Simulation summary

r2SCAN+rVV10 gives 2H-phase MoSe2 (P63/mmc) with 1.56% Cl-for-Se substitution (dopant concentration 5.0×10²⁰ cm⁻³) (bulk layered, fixed cell of the undoped crystal (r2SCAN+rVV10), periodic neutral dopants, 3m site) (remark: not checked against measurements; another form is close in energy, and other methods may prefer it) an interatomic distance from Cl averaged over its first nearest neighbors (1NN) of 2.500 Å, a Cl off-center displacement of 0.06 Å and an average bond length of the replaced host atom before doping of 2.530 Å.